First-principles data

Calculations on CHCHC on Al/Sc-terminated Al₃Sc(111) with rev-vdW-DF2 yield a net Bader charge on the adsorbate of -2.60 e, a work function change on adsorption (one adsorbate per 1.16 nm²) of -0.03 eV and a highest harmonic wavenumber of the adsorbate of 2974 cm-1.
Calculations on AlMe3 adsorbed on bare amorphous InGaZnO4 (not dissociated, surface concentration 0.86E14 cm-2) with r2SCAN+rVV10 (remark: one small patch, and a learned potential made the glass; at best metastable, as a reacted form is lower in r2SCAN+rVV10) yield a net Bader charge on the adsorbate of 0.28 e and a vacuum level shift on adsorption of -0.39 eV.
Calculations on WCp2H2 adsorbed on α-cristobalite SiO2(101) with 4.9 single silanols per nm² (not dissociated, surface concentration 0.61E14 cm-2) with r2SCAN+rVV10 yield a net Bader charge on the adsorbate of 0.13 e and a vacuum level shift on adsorption of -0.88 eV.
With r2SCAN+rVV10, we obtain for acetylacetone (enol) adsorbed on 4H-SiC(0001), with one OH on each top Si atom (not dissociated, surface concentration 1.02E14 cm-2) (remark: an idealized termination) a net Bader charge on the adsorbate of 0.02 e and a vacuum level shift on adsorption of -0.43 eV.
With rev-vdW-DF2, we obtain for HCOO on (111)-oriented iridium with a preadsorbed MeCp density of 1.9 × 10¹⁴ cm⁻² (cell cross-section 1.61 nm^2) a net Bader charge on the adsorbate of -0.57 e, a work function change on adsorption of -0.14 eV and a highest harmonic wavenumber of the adsorbate of 2922 cm-1.
Calculations on RuO(chd) adsorbed on Ru(10-11) (chd: 1,3-cyclohexadiene) with rev-vdW-DF2 yield a net Bader charge on the adsorbate of -0.78 e, a work function change on adsorption (one adsorbate per 0.93 nm²) of -1.14 eV and a highest harmonic wavenumber of the adsorbate of 3048 cm-1.
Calculations on iPrOH adsorbed on bare θ-TaN(0001), ending in Ta (not dissociated, surface concentration 1.12E14 cm-2) with r2SCAN+rVV10 (remark: the surface is metastable, as it has a lower form; at best metastable, as a reacted form is lower in r2SCAN+rVV10) yield a net Bader charge on the adsorbate of -0.02 e and a work function change on adsorption of -1.40 eV.
Calculations on SiH2(NHtBu)2 adsorbed on Si(100)-(2×1), with one Cl on each dimer atom (not dissociated, surface concentration 0.42E14 cm-2) with r2SCAN+rVV10 yield a net Bader charge on the adsorbate of 0.01 e and a vacuum level shift on adsorption of -0.01 eV.
Calculations on CF/a-HfO₂ with 6.7 surface OH groups per nm² (not dissociated, surface concentration 0.84E14 cm-2) with r2SCAN+rVV10 (remark: one small patch, and a learned potential made the glass; at best metastable, as a reacted form is lower in r2SCAN+rVV10; a bond of the surface opens) yield a net Bader charge on the adsorbate of -0.03 e, a vacuum level shift on adsorption of 0.29 eV and a magnitude of the adsorbate's Hirshfeld spin moment of 0.54 μB.
With rev-vdW-DF2, we obtain for Ir(acac)(CO) adsorbed on Si-terminated IrSi(011) (axes b < a < c) (acac: acetylacetonate) a net Bader charge on the adsorbate of -1.74 e, a work function change on adsorption (one adsorbate per 1.57 nm²) of -0.37 eV and a highest harmonic wavenumber of the adsorbate of 3063 cm-1.
With r2SCAN+rVV10, we obtain for HF on fluorinated monoclinic ZrO₂(1̄11) with 18.0 F/nm² (not dissociated, surface concentration 0.75E14 cm-2) (remark: the surface is metastable, as it has a lower form) a net Bader charge on the adsorbate of 0.00 e and a vacuum level shift on adsorption of -0.02 eV.
Calculations on the CH₃CH₂O adsorbate on Mo(110) with rev-vdW-DF2 yield a net Bader charge on the adsorbate of -0.62 e, a work function change on adsorption (one adsorbate per 1.12 nm²) of -0.60 eV and a highest harmonic wavenumber of the adsorbate of 3011 cm-1.
Calculations on tricarbonyl(1,3-cyclohexadiene)ruthenium adsorbed on TiN(111), with a full layer of O in the places of the next N, and H on one O in three (not dissociated, surface concentration 1.08E14 cm-2) with r2SCAN+rVV10 (remark: an idealized termination) yield a net Bader charge on the adsorbate of 0.04 e and a work function change on adsorption of 0.01 eV.
With rev-vdW-DF2, we obtain for CH₃N(ads) on NbSi₂(101̄2) with Si termination a net Bader charge on the adsorbate of -1.44 e, a work function change on adsorption (one adsorbate per 1.53 nm²) of -0.26 eV and a highest harmonic wavenumber of the adsorbate of 2994 cm-1.
With rev-vdW-DF2, we obtain for SiCl2OCH(CH3)2 adsorbed on Si-terminated C54-TiSi2(111) a net Bader charge on the adsorbate of -0.68 e, a work function change on adsorption (one adsorbate per 1.36 nm²) of -0.22 eV and a highest harmonic wavenumber of the adsorbate of 3028 cm-1.
Calculations on CH₂F₂ adsorbate on a hydroxylated α-Al₂O₃(0001) surface with a bridging OH coverage of 15.3 per nm² (not dissociated, surface concentration 0.73E14 cm-2) with r2SCAN+rVV10 yield a net Bader charge on the adsorbate of -0.02 e and a vacuum level shift on adsorption of 0.08 eV.
Calculations on the CH₂CN adsorbate on W(110) with rev-vdW-DF2 yield a net Bader charge on the adsorbate of -1.51 e, a work function change on adsorption (one adsorbate per 1.14 nm²) of -0.13 eV and a highest harmonic wavenumber of the adsorbate of 3070 cm-1.
Calculations on Al(C₂H₅)₃F adsorbed on an aluminum-terminated γ-TiAl(110) slab with rev-vdW-DF2 yield a net Bader charge on the adsorbate of -0.99 e, a work function change on adsorption (one adsorbate per 1.37 nm²) of 0.33 eV and a highest harmonic wavenumber of the adsorbate of 3000 cm-1.
Calculations on GaN(101̄0) with one OH on each top Ga and one H on each top N, with adsorbed NH₃ (not dissociated, surface concentration 1.01E14 cm-2) with r2SCAN+rVV10 yield a net Bader charge on the adsorbate of 0.03 e and a vacuum level shift on adsorption of -0.30 eV.
With rev-vdW-DF2, we obtain for CH₃CCHC on the Al-terminated (001) surface of θ-phase CuAl₂ (remark: the surface itself rearranges) a net Bader charge on the adsorbate of -2.71 e, a work function change on adsorption (one adsorbate per 1.46 nm²) of 0.06 eV and a highest harmonic wavenumber of the adsorbate of 2963 cm-1.
With rev-vdW-DF2, we obtain for CCHCHCC adsorbed on Al-terminated RuAl(100) a net Bader charge on the adsorbate of -3.92 e, a work function change on adsorption (one adsorbate per 1.07 nm²) of 0.50 eV and a highest harmonic wavenumber of the adsorbate of 3028 cm-1.
With r2SCAN+rVV10, we obtain for SiH2(NEt2)2 adsorbed on hydroxylated hexagonal La2O3(0001), with 10.0 OH per nm² (coverage 0.83 per nm², intact) (remark: one of several forms of this termination; the surface is metastable, as it has a lower form; a bond of the surface opens) a net Bader charge on the adsorbate of 0.07 e and a vacuum level shift on adsorption of 0.72 eV.
With rev-vdW-DF2, we obtain for CH₃CH(CH₃)NC(CH₂)NCH(CH₃)CH₃(ads) on CoSi₂(111) with Si termination a net Bader charge on the adsorbate of -1.30 e, a work function change on adsorption (one adsorbate per 1.49 nm²) of -0.84 eV and a highest harmonic wavenumber of the adsorbate of 3167 cm-1.
With r2SCAN+rVV10, we obtain for N₂O adsorbed on Cl-terminated Ge(100)-(2×1) with one Cl per dimer atom (not dissociated, surface concentration 0.78E14 cm-2) a net Bader charge on the adsorbate of -0.04 e and a vacuum level shift on adsorption of 0.03 eV.
Calculations on WF6 adsorbed on diamond(100)-(2×1), with one H on each dimer atom (coverage 0.99 per nm², intact) with r2SCAN+rVV10 (remark: the gap nearly closes, so it's sensitive to the cell and method) yield a net Bader charge on the adsorbate of -0.13 e and a vacuum level shift on adsorption of 0.52 eV.
Calculations on SiH₂N(C(CH₃)(NCH₃))(CH₃) on the Ni-terminated δ-Ni₂Si(100) surface (b < a < c) with rev-vdW-DF2 yield a net Bader charge on the adsorbate of -0.05 e, a work function change on adsorption (one adsorbate per 1.05 nm²) of -1.40 eV and a highest harmonic wavenumber of the adsorbate of 3078 cm-1.
Calculations on SiCl₂CH₃ on Si-terminated tetragonal MoSi₂(112) with rev-vdW-DF2 (remark: some starts fell apart, so it may be short-lived) yield a net Bader charge on the adsorbate of -0.14 e, a work function change on adsorption (one adsorbate per 1.24 nm²) of 0.13 eV and a highest harmonic wavenumber of the adsorbate of 3032 cm-1.
Calculations on H2O adsorbed on bare rutile TiO2(110) (coverage 0.87 per nm², intact) with r2SCAN+rVV10 yield a net Bader charge on the adsorbate of 0.05 e and a vacuum level shift on adsorption of -0.47 eV.